## 5-layer stack of MoS2 in AbA CaC AbA BaB AcA stacking, stacking listed bottom to top, anions in uppercase
rev-vdW-DF2 results
remark: not checked against measurements
valence band maximum relative to the vacuum above: -5.606 eV
conduction band minimum relative to the vacuum above: -4.664 eV

## monolayer PtSe2 on monolayer ZrS2 (parallel, AbC AbC stacking), bottom-up stacking notation, uppercase anions, strained into a commensurate 1×1 cell
rev-vdW-DF2 results
remark: not checked against measurements
valence band maximum relative to the vacuum above: -5.789 eV
conduction band minimum relative to the vacuum above: -5.443 eV

## a 4-layer stack of WSe2 in AbA CaC AbA BaB stacking, sites lettered from the bottom, anions in capitals
r2SCAN+rVV10 results
remark: not checked against measurements
valence band maximum relative to the vacuum above (at Γ): -5.103 eV
share of the valence band maximum on layer 1 from the bottom: 8 %
share of the valence band maximum on layer 2 from the bottom: 34 %
share of the valence band maximum on layer 3 from the bottom: 44 %
share of the valence band maximum on layer 4 from the bottom: 13 %
conduction band minimum relative to the vacuum above (at 0.53 of the way from Γ to K): -3.820 eV

## single-layer α-In2Se3, -1% in-plane biaxial strain, relaxed starting from a polar phase, metal coordination number 4 in the lower sublayer and 6 in the upper
DFT-PBEsol results
remark: not checked against measurements; another form is lower than the polar one
valence band maximum relative to the vacuum above: -6.269 eV
conduction band minimum relative to the vacuum above: -5.450 eV

## an NbOI2-type monolayer of NbOCl2, at -2% strain along the halogen-bridged axis with the other axis held, relaxed from a polar start
HSE06 on r2SCAN+rVV10 geometries results
remark: not checked against measurements
valence band maximum relative to the vacuum above (at S): -6.728 eV
conduction band minimum relative to the vacuum above (at Y): -4.892 eV

## 4-layer stack of BN in Ab Bc Ca Ac stacking, stacking listed bottom to top, anions in uppercase
HSE06 on r2SCAN+rVV10 geometries results
remark: not checked against measurements
valence band maximum relative to the vacuum above (at K): -6.393 eV
share of the valence band maximum on layer 1 from the bottom: 100 %
share of the valence band maximum on layer 2 from the bottom: 0.00 %
share of the valence band maximum on layer 3 from the bottom: 0.00 %
share of the valence band maximum on layer 4 from the bottom: 0.00 %
conduction band minimum relative to the vacuum above (at M): -0.982 eV

## few-layer WS2 (5 layers, AbA CaC AcA CbC BcB stacking order), stacking listed bottom to top, anions in uppercase
HSE06 on r2SCAN+rVV10 geometries results
remark: not checked against measurements
valence band maximum relative to the vacuum above (at Γ): -5.558 eV
share of the valence band maximum on layer 1 from the bottom: 5 %
share of the valence band maximum on layer 2 from the bottom: 20 %
share of the valence band maximum on layer 3 from the bottom: 34 %
share of the valence band maximum on layer 4 from the bottom: 32 %
share of the valence band maximum on layer 5 from the bottom: 8 %

## AbA-BcB-AbA-stacked WSe2/MoSe2/WSe2 heterotrilayer, bottom-up stacking notation, uppercase anions, strained into a commensurate 1×1 cell
optB86b-vdW results
remark: not checked against measurements
valence band maximum relative to the vacuum above: -5.128 eV
conduction band minimum relative to the vacuum above: -3.998 eV

## 4-layer stack of InSe in AbbA BccB CaaC AbbA stacking, stacking listed bottom to top, anions in uppercase
DFT (LDA) results
remark: not checked against measurements
valence band maximum relative to the vacuum above: -5.555 eV
conduction band minimum relative to the vacuum above: -4.884 eV

## vdW heterojunction of 1L HfSe2 on 1L GaSe with antiparallel AbbA-BaC stacking order, bottom-up stacking notation, uppercase anions, strained into a commensurate 1×1 cell
HSE06 on r2SCAN+rVV10 geometries results
remark: not checked against measurements
valence band maximum relative to the vacuum above (at Γ): -6.100 eV
share of the valence band maximum on layer 1 from the bottom: 0.00 %
share of the valence band maximum on layer 2 from the bottom: 100 %
conduction band minimum relative to the vacuum above (at M): -4.817 eV
share of the conduction band minimum on layer 1 from the bottom: 0.00 %
share of the conduction band minimum on layer 2 from the bottom: 100 %

## WS2/CuInP2Se6 heterostructure (monolayer on polar monolayer), 2×2 WS2 on the Cu side of a 1×1 polar layer strained to match, P toward WS2
r2SCAN+rVV10 results
remark: not checked against measurements
valence band maximum relative to the vacuum above (at Γ in the supercell's folded zone): -5.594 eV
share of the valence band maximum on layer 1 from the bottom: 100 %
share of the valence band maximum on layer 2 from the bottom: 0.00 %
conduction band minimum relative to the vacuum above (at Γ in the supercell's folded zone): -4.025 eV
share of the conduction band minimum on layer 1 from the bottom: 97 %
share of the conduction band minimum on layer 2 from the bottom: 3 %

## antiparallel-stacked ZrSe2 bilayer in the AbC AcB configuration, under -4% biaxial strain, stacking listed bottom to top, anions in uppercase
DFT (LDA) results
remark: not checked against measurements; rough, as the gap is nearly or fully closed
valence band maximum relative to the vacuum above: -5.173 eV
conduction band minimum relative to the vacuum above: -5.588 eV

## antiparallel bilayer of CdI2-type PbCl2 on InSe in AbbA CbA stacking, bottom-up stacking notation, uppercase anions, strained into a commensurate 1×1 cell
DFT (LDA) results
remark: not checked against measurements
valence band maximum relative to the vacuum above: -5.942 eV
conduction band minimum relative to the vacuum above: -4.611 eV

## vdW bilayer of Ga2S3 with α-In2Se3-type layers stacked AbBcA BaCcB and their four-coordinate sides pointing away from each other, stacking listed bottom to top, anions in uppercase
rev-vdW-DF2 results
remark: not checked against measurements
valence band maximum relative to the vacuum above: -5.501 eV
conduction band minimum relative to the vacuum above: -3.970 eV

## monolayer GeSe in the SnS structure, under +2% uniaxial strain along the armchair direction, zigzag lattice constant fixed, relaxed from a polar initial structure
HSE06 on r2SCAN+rVV10 geometries results
remark: not checked against measurements
valence band maximum relative to the vacuum above (at 0.76 of the way from Γ to X): -5.260 eV
conduction band minimum relative to the vacuum above (at 0.76 of the way from Γ to Y): -3.214 eV

## 3-layer stack of H-MoTe2 in AbA CaC AcA stacking, stacking listed bottom to top, anions in uppercase
HSE06 on r2SCAN+rVV10 geometries results
remark: not checked against measurements
valence band maximum relative to the vacuum above (at K): -5.154 eV
share of the valence band maximum on layer 1 from the bottom: 99 %
share of the valence band maximum on layer 2 from the bottom: 1 %
share of the valence band maximum on layer 3 from the bottom: 0.00 %
conduction band minimum relative to the vacuum above (at 0.60 of the way from Γ to K): -3.763 eV
share of the conduction band minimum on layer 1 from the bottom: 15 %

## parallel bilayer of CdI2-type ZnCl2 on H-MoTe2 in AbA BcA stacking, bottom-up stacking notation, uppercase anions, strained into a commensurate 1×1 cell
optB86b-vdW results
remark: not checked against measurements
valence band maximum relative to the vacuum above: -4.940 eV
conduction band minimum relative to the vacuum above: -3.797 eV

## polar AbA BcB configuration of parallel bilayer MoSe2, layers pressed together at 8 GPa, registry given from bottom to top, anions as capital letters
rev-vdW-DF2 results
remark: not checked against measurements
valence band maximum relative to the vacuum above: -4.898 eV
conduction band minimum relative to the vacuum above: -4.236 eV

## 4-layer stack of GaS in AbbA BccB CaaC AbbA stacking, stacking listed bottom to top, anions in uppercase
optB86b-vdW results
remark: not checked against measurements
valence band maximum relative to the vacuum above: -5.908 eV
conduction band minimum relative to the vacuum above: -4.127 eV

## stack of α-In2Se3-type Ga2Se3 (fourfold side down), α-In2Se3-type Ga2Se3 (fourfold side up) and α-In2Se3-type Ga2Se3 (fourfold side down) (bottom to top) in AbBcA BcAaB AbBcA stacking, stacking listed bottom to top, anions in uppercase
HSE06 on r2SCAN+rVV10 geometries results
remark: not checked against measurements
valence band maximum relative to the vacuum above (at 0.32 of the way from Γ to M): -6.600 eV
share of the valence band maximum on layer 1 from the bottom: 52 %
share of the valence band maximum on layer 2 from the bottom: 47 %
share of the valence band maximum on layer 3 from the bottom: 0.00 %
conduction band minimum relative to the vacuum above (at Γ): -4.992 eV
share of the conduction band minimum on layer 1 from the bottom: 18 %

## a parallel bilayer of SnS2 on ZrS2 in AbC BcA stacking, sites lettered from the bottom, anions in capitals, strained to a common lattice
rev-vdW-DF2 with spin-orbit coupling results
remark: not checked against measurements
valence band maximum relative to the vacuum above (at Γ): -6.633 eV
share of the valence band maximum on layer 1 from the bottom: 99 %
share of the valence band maximum on layer 2 from the bottom: 1 %
conduction band minimum relative to the vacuum above (at M): -5.637 eV
share of the conduction band minimum on layer 1 from the bottom: 68 %
share of the conduction band minimum on layer 2 from the bottom: 32 %

## 3-layer stack of WSi2N4 in AbBcBbA BcCaCcB CbBaBbC stacking, stacking listed bottom to top, anions in uppercase
rev-vdW-DF2 with spin-orbit coupling results
remark: not checked against measurements
valence band maximum relative to the vacuum above (at Γ): -5.219 eV
share of the valence band maximum on layer 1 from the bottom: 88 %
share of the valence band maximum on layer 2 from the bottom: 11 %
share of the valence band maximum on layer 3 from the bottom: 1 %
conduction band minimum relative to the vacuum above (at K): -3.319 eV
share of the conduction band minimum on layer 1 from the bottom: 0.00 %

## 1L-MoS2/1L-WS2/1L-MoS2 (AbA CaC AcA from the bottom), bottom-up stacking notation, uppercase anions, strained into a commensurate 1×1 cell
DFT (LDA) results
remark: not checked against measurements
valence band maximum relative to the vacuum above: -5.416 eV
conduction band minimum relative to the vacuum above: -4.438 eV

## antiparallel bilayer of PtS2 on H-MoTe2 in AbA CbA stacking, bottom-up stacking notation, uppercase anions, strained into a commensurate 1×1 cell
rev-vdW-DF2 with spin-orbit coupling results
remark: not checked against measurements
valence band maximum relative to the vacuum above (at K): -5.389 eV
share of the valence band maximum on layer 1 from the bottom: 97 %
share of the valence band maximum on layer 2 from the bottom: 3 %
conduction band minimum relative to the vacuum above (at 0.50 of the way from Γ to M): -4.791 eV
share of the conduction band minimum on layer 1 from the bottom: 16 %
share of the conduction band minimum on layer 2 from the bottom: 84 %

## antiparallel-stacked SnSe2 bilayer in the AbC AcB configuration, layers pressed together at 8 GPa, registry given from bottom to top, anions as capital letters
rev-vdW-DF2 results
remark: not checked against measurements
valence band maximum relative to the vacuum above: -5.757 eV
conduction band minimum relative to the vacuum above: -5.430 eV

## HfSe2 on ZrSe2 (antiparallel heterobilayer, AbC AcB stacking), bottom-up stacking notation, uppercase anions, strained into a commensurate 1×1 cell
DFT (LDA) results
remark: not checked against measurements
valence band maximum relative to the vacuum above: -5.466 eV
conduction band minimum relative to the vacuum above: -5.292 eV

## MoSSe/MoSe2 van der Waals bilayer (AbA CbC, upper layer ordered S-Mo-Se from the interface), bottom-up stacking notation, uppercase anions, strained into a commensurate 1×1 cell
rev-vdW-DF2 with spin-orbit coupling results
remark: not checked against measurements
valence band maximum relative to the vacuum above (at K): -4.781 eV
share of the valence band maximum on layer 1 from the bottom: 99 %
share of the valence band maximum on layer 2 from the bottom: 1 %
conduction band minimum relative to the vacuum above (at K): -4.011 eV
share of the conduction band minimum on layer 1 from the bottom: 0.00 %
share of the conduction band minimum on layer 2 from the bottom: 100 %

## bilayer of α-In2Se3-type In2S3 (fourfold side down) in AbBcA CaAbC stacking, stacking listed bottom to top, anions in uppercase
DFT (LDA) results
remark: not checked against measurements; rough, as the gap is nearly or fully closed; a layer's own planes slip at some shifts, so it may keep its form only by symmetry
valence band maximum relative to the vacuum above: -7.172 eV
conduction band minimum relative to the vacuum above: -7.212 eV

## a bilayer of H-WSTe (Te-W-S from the bottom) on WSe2 in AbA BcB stacking, sites lettered from the bottom, anions in capitals, strained to a common lattice
rev-vdW-DF2 with spin-orbit coupling results
remark: not checked against measurements
valence band maximum relative to the vacuum above (at 0.06 of the way from Γ to K): -5.948 eV
share of the valence band maximum on layer 1 from the bottom: 3 %
share of the valence band maximum on layer 2 from the bottom: 97 %
conduction band minimum relative to the vacuum above (at 0.56 of the way from Γ to K): -5.205 eV
share of the conduction band minimum on layer 1 from the bottom: 84 %
share of the conduction band minimum on layer 2 from the bottom: 16 %

## WSe2/In2S3 heterobilayer with polar α-In2Se3-type In2S3, 2×2/√3×√3 stacking, 30° rotation, mismatch taken up by the polar layer, its sixfold-coordinated side facing WSe2 and its dipole pointing away
r2SCAN+rVV10 results
remark: not checked against measurements; rough, as the gap is nearly or fully closed
valence band maximum relative to the vacuum above (at K in the supercell's folded zone): -5.348 eV
share of the valence band maximum on layer 1 from the bottom: 0.00 %
share of the valence band maximum on layer 2 from the bottom: 100 %
conduction band minimum relative to the vacuum above (at Γ in the supercell's folded zone): -5.330 eV
share of the conduction band minimum on layer 1 from the bottom: 73 %
share of the conduction band minimum on layer 2 from the bottom: 27 %